First-principles data

When a vacuum-separated HfO₂ (001) slab containing 6 cation planes and constructed from the tetragonal structure (space group P42/nmc) (HF adsorbed on both surfaces at 2 per 25 Å² each, indexed to lattice parameters 3.6, 3.6 and 5.2 Å) is calculated with HSE06 on r²SCAN+rVV10 geometries (remark: not checked against measurements; it may have no barrier to the lower form; sensitive to the arrangement of H; only metastable; the k-mesh can miss a band edge), the average bulk-based EA of the two surfaces is 2.43 eV. We ran one-shot HSE06 on r²SCAN+rVV10 orbitals and geometries on a free-standing (111) film of 8 cation layers cut from monoclinic (P21/c) Hf0.5Zr0.5O2 (Hf and Zr in alternate planes, in-plane lattice relaxed, with areas as cut, bare) (remark: not checked against measurements; the k-mesh can miss a band edge) and found that its EEA from the bulk CB edge on the high-vacuum-level side of the film is 2.60 eV and its χ (bulk CBM, lower-E_vac side) is 2.57 eV. We ran HSE06 on r²SCAN+rVV10 geometries on a vacuum-separated ZrO₂ (001) slab containing 6 cation layers and constructed from the monoclinic structure (space group P21/c) (oxygen replaced with nitrogen on both faces, 1 × (3 out, 2 in) per face per 27 Å² cell) (remark: not checked against measurements; the k-mesh can miss a band edge) and found that its average bulk-based EA of the two surfaces is 3.40 eV.